Na6SbBi (P-6m2), uniaxial strain ∥ [1-100]: +0.5%; DFT (LDA); elastic strain energy: 0.108 meV atom⁻¹; uniaxial normal stress (compression negative): 0.193 GPa
LaTeCl (P4/nmm), -3.6% uniaxial strain along [110], other dimensions held; DFT (r2SCAN); softest optical mode frequency at q = 0 (negative if unstable): 64.55 cm⁻¹
Ti3V2Ge3 (P6_3/mcm), uniaxial strain ∥ [0001]: +0.8%; MACE-MPA-0 (machine-learned potential); elastic strain energy: 0.905 meV atom⁻¹; uniaxial normal stress (compression negative): 2.381 GPa
Sn2Si3 (Cm), +1% biaxial strain in the (001) plane; SevenNet-0 (machine-learned potential) (remark: without LO-TO splitting); highest optical phonon frequency at Γ: 432 cm⁻¹
ordered W0.75Mo0.25Ge0.25Si1.75 (Amm2), (010)-plane biaxial strain: -3%; DFT (r2SCAN); unit-cell edge length a: 3.128 angstrom; cell parameter along the b axis: 6.558 angstrom; unit-cell edge length c: 15.23 angstrom; mass density: 9.743 g/cm3; average nearest-neighbor distance: 2.520 angstrom; minimum distance from Ge to its nearest neighbors: 2.546 angstrom
ZrWTe8 (P422), lattice fixed to that of TiWTe8; DFT-PBEsol; softest optical mode frequency at q = 0 (negative if unstable): 64.77 cm⁻¹
LiTi2VF11 (C2/m); PBE+U; magnetic moment: 0.2 Bohr magnetons per atom
ordered Ca0.5Sr0.5NbO3 (P4/mmm); DFT-PBEsol; volume: 13 A^3/atom
ordered Zr0.25Ti0.75O2 (C222), (010)-plane biaxial strain: +0.8%; HSE03; calculated Eg: 3.4 eV
hexagonal La2O3, under +6.75% shear between [1-100] and [11-20]; DFT-PBEsol; elastic strain energy: 9.752 meV atom⁻¹; τ: 2.890 GPa
ordered Mn3Si0.5Sn0.5C (P4/mmm), (001)-plane biaxial strain: -1.2%; PET-OMat-S (machine-learned potential); volume: 11 A^3/atom
ordered W0.5Mo0.5 (Cmmm), (001)-plane biaxial strain: -1.5%; DFT-PBE (remark: doubtful); elastic strain energy: 10.94 meV atom⁻¹
NiAgCu (I4mm), at 3 GPa; vdW-DF-C09; volume: 13 A^3/atom
SnMoS4 (P-6m2); PBE+D3(BJ); enthalpy of formation: -0.5 eV atom⁻¹
Cs2SiF6 (Fm-3m); DFT-PBEsol; calculated Eg: 7.2 eV
Ta3V3Ga5 (P63/mmc); DFT-PBE; magnetic moment: 0.0 Bohr magnetons per atom
NbN (Fm-3m); LDA+SOC; DOS near EF (about ±0.2 eV): 0.437 states/eV per atom; average band velocity magnitude at EF: 8.896 10⁵ m/s
RbCuAlN2 (P-4m2); DFT-PBEsol; enthalpy of formation: -0.2 eV atom⁻¹
Zr2WSiO8 (R3m); DFT (r2SCAN); mass density: 2.779 g/cm3; average nearest-neighbor distance: 1.779 angstrom; unit-cell edge length a: 5.944 angstrom; unit-cell edge length c: 30.61 angstrom; average of the 4 shortest interatomic distances from the Zr site: 1.970 angstrom
Co2NBr (P3m1); AM05; DOS near EF (about ±0.2 eV): 1.069 states/eV per atom; average band velocity magnitude at EF: 1.656 10⁵ m/s; spin polarisation near the Fermi level: -19.20 %; largest atomic spin magnetic moment: 1.433 μB
ordered Ta0.5Nb0.5SbO5 (Pm), (001)-plane biaxial strain: -1.2%; DFT-PBEsol; elastic strain energy: 3.093 meV atom⁻¹; mean in-plane stress σ∥ (positive = tensile): -2.486 GPa
rocksalt ScN; DFT-PBEsol; Hill shear modulus: 167.0 GPa; VRH Young's modulus: 397.4 GPa; elastic stiffness c11: 428.3 GPa; elastic stiffness c12: 106.3 GPa; elastic stiffness c44: 171.1 GPa; ν_VRH: 0.190
8H-ZnS (P63mc); mBJ; effective mass of electrons: 0.27 m0; vs expt.: ZnS (phase not stated): electron mass = 0.28 m_e (at Γ)
α-PbO2 (Pbcn), +1% biaxial strain in the (100) plane; DFT-PBEsol; elastic strain energy: 0.646 meV atom⁻¹; mean in-plane stress σ∥ (positive = tensile): 0.943 GPa